First-principles data

formula; space group; system; theory; remark; result
alpha-quartz SiO2; P3221; Hf on Si's site next to Sn on Si's site, charge -1, spin 1/2, about C1 symmetry, nucleus: O with 1 Si at 1.59 Å and 1 Sn at 1.99 Å, 1.99 Å from the atom with the most spin; DD-PBE0 on HSE06 geometries; a lower, rearranged state exists; "isotropic hyperfine parameter a for ¹⁷O -50.4 MHz; ¹⁷O dipolar hyperfine coupling T (A∥ = a_iso + 2T) -9.35 MHz; C_Q(¹⁷O) -4.22 MHz; local spin population from Voronoi analysis 0.057 electrons"
α-alumina; R-3c; Os(Al) center, charge +3, spin 1, about C1 symmetry, nucleus: O with 1 Os at 1.84 Å and 3 Al at 1.94 to 2.19 Å, 1.84 Å from the atom with the most spin; PBEsol on HSE06 geometries; -; "isotropic hyperfine parameter a for ¹⁷O -1.17 MHz; ¹⁷O dipolar hyperfine coupling T (A∥ = a_iso + 2T) -9.65 MHz; C_Q(¹⁷O) 2.95 MHz; local spin population from Voronoi analysis 0.138 electrons"
baddeleyite (zirconia); -; Tc(Zr) center, charge -3, spin 1, about C1 symmetry, nucleus: O with 2 Zr at 2.02 to 2.04 Å and 1 Tc at 2.03 Å, 2.03 Å from the atom with the most spin; DD-PBE0 on HSE06 geometries; "this charge is never the stable one; the ground state is unsure"; "isotropic hyperfine parameter a for ¹⁷O -0.62 MHz; ¹⁷O dipolar hyperfine coupling T (A∥ = a_iso + 2T) -3.83 MHz; C_Q(¹⁷O) -1.66 MHz; local spin population from Voronoi analysis 0.050 electrons"
ordered Hf0.5Zr0.5O2; Pc; (Y(Zr)–Ta(Hf)) defect complex, polar orthorhombic phase, Hf and Zr in alternate (001) planes, charge -1, spin 1/2, about C1 symmetry, nucleus: O with 1 Ta at 2.09 Å, 2 Zr at 2.13 to 2.25 Å and 1 Hf at 2.28 Å, 2.09 Å from the atom with the most spin; PBEsol on HSE06 geometries; -; "isotropic hyperfine parameter a for ¹⁷O 2.00 MHz; ¹⁷O dipolar hyperfine coupling T (A∥ = a_iso + 2T) -2.27 MHz; C_Q(¹⁷O) -1.50 MHz; local spin population from Voronoi analysis 0.023 electrons"
MgO; Fm-3m; Sc on Mg's site next to a vacancy of Mg, charge +2, spin 3/2, about C2v symmetry, nucleus: O with 5 Mg at 2.09 to 2.20 Å, 2.97 Å from the atom with the most spin, mean of 2 alike; HSE06 hybrid DFT; -; "isotropic hyperfine parameter a for ¹⁷O -14.5 MHz; ¹⁷O dipolar hyperfine coupling T (A∥ = a_iso + 2T) -26.4 MHz; C_Q(¹⁷O) -9.62 MHz; nuclear quadrupole coupling asymmetry η 0.07; local spin population from Voronoi analysis 0.543 electrons; spin-up minus spin-down s occupation in the atom's PAW sphere 0.010 electrons"
ferroelectric orthorhombic hafnium oxide; -; (Zr(Hf)–Si(Hf)) defect complex, charge +1, spin 1/2, about C1 symmetry, nucleus: O with 1 Si at 1.87 Å and 2 Hf at 2.10 to 2.23 Å, 2.22 Å from the atom with the most spin; HSE06 hybrid DFT; the electron may be partly the host's own; "isotropic hyperfine parameter a for ¹⁷O -52.3 MHz; ¹⁷O dipolar hyperfine coupling T (A∥ = a_iso + 2T) -43.3 MHz; C_Q(¹⁷O) -3.30 MHz; nuclear quadrupole coupling asymmetry η 0.58; local spin population from Voronoi analysis 0.256 electrons; spin-up minus spin-down s occupation in the atom's PAW sphere 0.008 electrons"
alpha-quartz GeO2; P3121; Hf on Ge's site, charge +1, spin 1/2, about C1 symmetry, nucleus: O with 1 Ge at 1.74 Å and 1 Hf at 1.90 Å, 3.05 Å from the atom with the most spin; PBEsol on HSE06 geometries; -; "isotropic hyperfine parameter a for ¹⁷O -3.57 MHz; ¹⁷O dipolar hyperfine coupling T (A∥ = a_iso + 2T) -11.7 MHz; C_Q(¹⁷O) -4.23 MHz; local spin population from Voronoi analysis 0.077 electrons"
zircon-type hafnium silicate; -; Co(Hf) center, charge -1, spin 2, about C2v symmetry, nucleus: O with 1 Si at 1.63 Å, 1 Co at 2.03 Å and 1 Hf at 2.23 Å, 2.03 Å from the atom with the most spin, mean of 2 alike; PBEsol on HSE06 geometries; -; "isotropic hyperfine parameter a for ¹⁷O -17.2 MHz; ¹⁷O dipolar hyperfine coupling T (A∥ = a_iso + 2T) -2.38 MHz; local spin population from Voronoi analysis 0.116 electrons"
rutile titanium dioxide; -; Rh(Ti) center, charge 0, spin 1/2, about C2h symmetry, nucleus: O with 3 Ti at 1.94 to 1.98 Å, 4.08 Å from the atom with the most spin, mean of 4 alike, the higher in isotropic coupling's size of 2 such; PBEsol on HSE06 geometries; -; "isotropic hyperfine parameter a for ¹⁷O -0.48 MHz; ¹⁷O dipolar hyperfine coupling T (A∥ = a_iso + 2T) -0.97 MHz; C_Q(¹⁷O) 1.02 MHz; local spin population from Voronoi analysis 0.006 electrons"
hexagonal lanthanum oxide; -; (H(i)–Y(La)) defect complex, charge 0, spin 1/2, about Cs symmetry, nucleus: O with 1 Y at 2.24 Å, 3 La at 2.38 to 2.46 Å and 1 H at 2.56 Å, 2.56 Å from the atom with the most spin; DD-PBE0 on HSE06 geometries; this charge is never the stable one; "isotropic hyperfine parameter a for ¹⁷O -8.30 MHz; ¹⁷O dipolar hyperfine coupling T (A∥ = a_iso + 2T) -6.79 MHz; C_Q(¹⁷O) -0.43 MHz; local spin population from Voronoi analysis 0.038 electrons"
beta-Ga2O3; C2/m; Fe on Ga's site next to Ge on Ga's site, charge 0, spin 2, on the Ga site with 4 O at a mean 1.84 Å and the Ga site with 6 O at a mean 2.00 Å, about C1 symmetry, nucleus: O with 1 Ge at 1.73 Å, 1 Ga at 1.97 Å and 1 Fe at 2.13 Å, 2.13 Å from the atom with the most spin; r2SCAN on HSE06 geometries; in a test radical the isotropic part was over 25% off the all-electron value; "isotropic hyperfine parameter a for ¹⁷O -13.7 MHz; ¹⁷O dipolar hyperfine coupling T (A∥ = a_iso + 2T) -1.66 MHz"
rutile tin dioxide; -; (Zn(Sn)–N(O)) defect complex, charge -2, spin 1/2, about C2v symmetry, nucleus: O with 3 Sn at 2.06 to 2.09 Å, 2.96 Å from the atom with the most spin, mean of 4 alike; DD-PBE0 on HSE06 geometries; -; "isotropic hyperfine parameter a for ¹⁷O -3.03 MHz; ¹⁷O dipolar hyperfine coupling T (A∥ = a_iso + 2T) -2.13 MHz; C_Q(¹⁷O) 6.49 MHz; local spin population from Voronoi analysis 0.011 electrons"
tetragonal zirconium silicate (ZrSiO4); I4_1/amd; (V(Si)–V(O)) defect complex, charge -1, spin 1/2, about C1 symmetry, nucleus: O with 1 Si at 1.62 Å and 2 Zr at 2.27 to 2.28 Å, 2.23 Å from the atom with the most spin; HSE06 hybrid DFT; this charge is never the stable one; "isotropic hyperfine parameter a for ¹⁷O -74.9 MHz; ¹⁷O dipolar hyperfine coupling T (A∥ = a_iso + 2T) -13.5 MHz; C_Q(¹⁷O) -3.85 MHz; nuclear quadrupole coupling asymmetry η 0.87; local spin population from Voronoi analysis 0.081 electrons; spin-up minus spin-down s occupation in the atom's PAW sphere 0.009 electrons"